DFT results

| Crystal | Space group | Case | Functional | Remark | Result |
|---|---|---|---|---|---|
| AlNb<sub>2</sub> (11-20) | P6<sub>3</sub>/mmc, hexagonal | 7.0 Å film | DFT-PBE | - | density of states within about 0.2 eV of the Fermi level 0.925 states/eV per atom |
| Ti<sub>3</sub>GaAl<sub>2</sub> (0 0 1) | P2/m, monoclinic | 13.9 Å film | DFT (LDA) | - | density of states within about 0.2 eV of the Fermi level 1.113 states/eV per atom |
| PdNi<sub>2</sub> | P-3m1, trigonal | - | DFT-r2SCAN | - | density of states within about 0.2 eV of the Fermi level 1.218 states/eV per atom; mean Fermi velocity 3.083 10⁵ m/s; spin polarisation near the Fermi level -74.23 %; largest spin moment on one atom 0.858 μB |
| PdNi (1 0 0) | C2/m, monoclinic | 8.7 Å film | DFT-PBE | - | density of states within about 0.2 eV of the Fermi level 1.668 states/eV per atom; spin polarisation near the Fermi level -80.10 %; largest spin moment on one atom 0.924 μB |
| Au<sub>5</sub>CuSn<sub>6</sub> (10-10) | P-3m1, trigonal | 3.7 Å film | DFT-r2SCAN | - | density of states within about 0.2 eV of the Fermi level 0.566 states/eV per atom |
| ordered Mo<sub>0.75</sub>W<sub>0.25</sub>Si<sub>2</sub> (0 1 0) | Immm, orthorhombic | 11.7 Å film | DFT-PBE | - | density of states within about 0.2 eV of the Fermi level 0.335 states/eV per atom |
| 2H-NbS2 | P63/mmc | sheet, 2 layers | DFT (LDA) | - | density of states within about 0.2 eV of the Fermi level 0.905 states/eV per atom |
| CeMn2Ge2 | I4/mmm | - | DFT-PBEsol | doubtful | density of states within about 0.2 eV of the Fermi level 0.977 states/eV per atom; spin polarisation near the Fermi level 3.78 % |
| TiCrC<sub>2</sub> (11-20) | R-3m, rhombohedral | 7.3 Å film | DFT-r2SCAN | - | density of states within about 0.2 eV of the Fermi level 0.546 states/eV per atom |
| VAsBr | P3m1, trigonal | - | LDA (VWN) | - | density of states within about 0.2 eV of the Fermi level 1.058 states/eV per atom; mean Fermi velocity 2.217 10⁵ m/s; largest spin moment on one atom 0.001 μB |
| PtNiGe2 | Pmc21 | (010) surface, 6.0 Å film | DFT-PBE | - | density of states within about 0.2 eV of the Fermi level 0.619 states/eV per atom |
| ordered Hg<sub>0.5</sub>Mg<sub>0.5</sub>S (1 1 0) | P4/mmm, tetragonal | 10.7 Å film | DFT-PBEsol | doubtful | density of states within about 0.2 eV of the Fermi level 0.163 states/eV per atom |
| diberyllium boride (Be<sub>2</sub>B) | - | (111) thin film, about 11 Å thick, with Ti for the outermost Be | DFT-PBEsol | - | density of states within about 0.2 eV of the Fermi level 0.407 states/eV per atom; spin polarisation near the Fermi level 37.31 %; largest spin moment on one atom 0.512 μB |
| C14 ScMn<sub>2</sub> (10-10) | P6<sub>3</sub>/mmc, hexagonal | 12.6 Å film | DFT-PBEsol | doubtful | density of states within about 0.2 eV of the Fermi level 1.064 states/eV per atom |
| PtSeTe | P3m1, trigonal | - | optB88-vdW | - | density of states within about 0.2 eV of the Fermi level 0.304 states/eV per atom |
| antimony (Sb) | - | (0001) thin film, about 15 Å thick, with Ge for the outermost Sb | DFT-PBE | doubtful | density of states within about 0.2 eV of the Fermi level 0.466 states/eV per atom |
| Ca<sub>2</sub>PtZn (0 1 0) | Amm2, orthorhombic | 4.2 Å film | DFT-PBE | - | density of states within about 0.2 eV of the Fermi level 0.374 states/eV per atom |
| η-TiNi3 | P63/mmc | (0001) surface, 18.7 Å film | DFT-PBE | doubtful | density of states within about 0.2 eV of the Fermi level 0.292 states/eV per atom |
| MnSiSb<sub>2</sub> (11-20) | P3m1, trigonal | 6.0 Å film | DFT-PBEsol | - | density of states within about 0.2 eV of the Fermi level 0.433 states/eV per atom; spin polarisation near the Fermi level 37.34 %; largest spin moment on one atom 3.783 μB |
| rhombohedral bismuth (0001) | R-3m, rhombohedral | 7.8 Å film | DFT-PBEsol | - | density of states within about 0.2 eV of the Fermi level 0.128 states/eV per atom |
| Ti<sub>2</sub>MoAl | Fm-3m, cubic | - | AM05 | - | density of states within about 0.2 eV of the Fermi level 0.711 states/eV per atom; mean Fermi velocity 3.163 10⁵ m/s |
| Nb<sub>6</sub>AsP<sub>5</sub> (0 1 0) | Imm2, orthorhombic | 5.0 Å film | DFT-PBE | - | density of states within about 0.2 eV of the Fermi level 0.860 states/eV per atom |
| TiVC<sub>2</sub> (10-10) | R-3m, rhombohedral | 3.5 Å film | DFT-PBE | - | density of states within about 0.2 eV of the Fermi level 0.426 states/eV per atom |
| fcc iridium | - | - | optB86b-vdW | - | density of states within about 0.2 eV of the Fermi level 0.921 states/eV per atom; mean Fermi velocity 7.859 10⁵ m/s |
| WGeSi | Cmcm | (001) surface, 9.3 Å film | DFT-r2SCAN | - | density of states within about 0.2 eV of the Fermi level 0.514 states/eV per atom |
| NaCl-type lutetium bismuthide (0 0 1) | - | 15.3 Å film | DFT-PBEsol | - | density of states within about 0.2 eV of the Fermi level 0.153 states/eV per atom |
| TiTaC<sub>2</sub> (1 1 0) | P4/mmm, tetragonal | 6.6 Å film | DFT (LDA) | - | density of states within about 0.2 eV of the Fermi level 0.276 states/eV per atom |
| Cu3Ti-type Cu<sub>3</sub>Sn (1 0 0) | - | 6.4 Å film | DFT-PBE | - | density of states within about 0.2 eV of the Fermi level 0.365 states/eV per atom |
| VTiO4 | Cmmm | (010) surface, 9.8 Å film | DFT-PBEsol | - | density of states within about 0.2 eV of the Fermi level 0.347 states/eV per atom; spin polarisation near the Fermi level 99.14 %; largest spin moment on one atom 0.994 μB |
| AgCuAl | - | (100) thin film, about 8 Å thick, with Pt for the outermost Ag | DFT-r2SCAN | doubtful | density of states within about 0.2 eV of the Fermi level 0.309 states/eV per atom |
| calcium copper oxychloride (Ca<sub>2</sub>CuO<sub>2</sub>Cl<sub>2</sub>) | I4/mmm, tetragonal | (1 0 0) surface, 5.7 Å film | DFT-PBE | doubtful | density of states within about 0.2 eV of the Fermi level 0.278 states/eV per atom |
| KHg<sub>2</sub> | - | (110) thin film, about 9 Å thick | DFT-r2SCAN | doubtful | density of states within about 0.2 eV of the Fermi level 0.377 states/eV per atom |